First-principles data

| compound | symmetry | case | method | remark | result |
|---|---|---|---|---|---|
| CaH2 | Fm-3m | - | DFT-PBE | without LO-TO splitting | top zone-centre optical mode 930 1/cm |
| AlIn3Sc2N6 | Pmm2 | at p = 4 GPa | AM05 | - | calculated energy band gap 1.02 eV |
| AlInPAs | P3m1 | - | PET-OMAD-S (machine-learned potential) | without LO-TO splitting | top zone-centre optical mode 378 1/cm |
| ordered Hf0.5Ti0.5N | P4/mmm | shear strain of +1.5% between the [110] and [001] directions | DFT-PBE | - | calculated energy band gap 0.00 eV |
| GeTeSe4 | Cmmm | at p = 3 GPa | DFT-PBEsol | doubtful: the cell's symmetry or starting geometry may have kept it from a lower structure | a-axis length 8.376 angstrom; lattice parameter b 8.552 angstrom; lattice parameter c 4.193 angstrom; ⟨dNN⟩ 2.579 angstrom; min. Ge–1NN distance 2.545 angstrom; d_max from Ge to its first coordination shell 2.567 angstrom |
| HfZrCa2O6 | P4/mmm | - | AM05 | - | calculated energy band gap 3.43 eV |
| GeBi2Te4 | R-3m | - | DFT-PBE | - | hole effective mass (harmonic mean over directions) 0.082 m₀ |
| inverse Heusler CoMn2Si | F-43m | - | RPBE | doubtful | magnetization M 0.75 Bohr magnetons per atom |
| MoSi2-type AlAu2 | - | -3% uniaxial deformation along [001] | PBE+D3(BJ) | - | DOS within ~0.2 eV of EF 0.249 states/eV per atom; avg. Fermi velocity vF 11.28 10⁵ m/s; E_strain 5.161 meV/atom; uniaxial tensile stress (negative in compression) -2.925 GPa |
| ZnB4Sn | Pmmm | - | DFT-PBEsol | - | atomic volume 10.4 Å^3/atom |
| CoTi4Ge7 | I-4m2 | - | DFT-PBE | - | calculated gap between occupied and unoccupied bands at the sampled k-points (may overestimate the band gap, reported as 0 below 0.1 eV) 0.00 eV |
| Cu3Au2Ag3Sn4 | P2/m | - | DFT-PBEsol | doubtful: it includes the strain energy of another functional's geometry | formation energy 0.02 eV per atom |
| Ga2SbF | P-6m2 | - | rev-vdW-DF2 | - | atomic volume 24.9 Å^3/atom |
| MoNb3Si4 | Pm | - | DFT-PBE | - | calculated energy band gap 0.00 eV |
| InS | - | 2D sheet | DFT (r2SCAN) | doubtful | hole effective mass (harmonic mean over directions) 4.616 m₀ |
| Al2Ru | I4/mmm | at p = 8 GPa | MACE-MPA-0 (machine-learned potential) | - | atomic volume 13.2 Å^3/atom |
| rhombohedral Al4C3 | R-3m | +2% uniaxial deformation along [0001] | PET-OMAD-S (machine-learned potential) | - | E_strain 4.652 meV/atom; uniaxial tensile stress (negative in compression) 6.358 GPa |
| TlMn2NaF7 | Imm2 | - | PBE+U | - | atomic volume 15.2 Å^3/atom |
| NbTi4N5 | R-3m | - | DFT (LDA) | - | DOS within ~0.2 eV of EF 0.383 states/eV per atom |
| Cd4Pb2SeS5 | P3m1 | - | DFT (LDA) | - | atomic volume 27.5 Å^3/atom |
| ordered Al0.5Ga0.5N | R-3m | - | DFT-PBEsol | - | calculated energy band gap 2.19 eV |
| AlMgSi | P4/nmm | - | rev-vdW-DF2 | - | DOS within ~0.2 eV of EF 0.350 states/eV per atom |
| AuI | P63mc | - | DFT-PBEsol | - | lowest optical-branch frequency at the BZ center (negative for an imaginary mode) 14.83 1/cm |
| Y2La4O9 | C2/m | ε_biax = -2.25% in the (100) plane, all other strains zero | DFT-PBEsol | - | hole effective mass (harmonic mean over directions) 1.456 m₀; E_strain 16.60 meV/atom; average in-plane stress (tensile positive) -8.223 GPa |